Calculated properties

## monoclinic hafnia (P2₁/c, #14), Ti_Hf–S_O, charge -1, spin 1/2, on the O site with 3 Hf at a mean 2.08 Å, about C1 symmetry, nucleus: Hf with 7 O at 2.04 to 2.25 Å, 3.24 Å from the atom with the most spin
HSE06 results
remark: hardly checked against measurements for such a metal; the isotropic part lacks core polarization
isotropic hyperfine coupling constant of ¹⁷⁷Hf: 8.17 MHz
¹⁷⁷Hf anisotropic hyperfine parameter b (A∥ = a + 2b): -0.26 MHz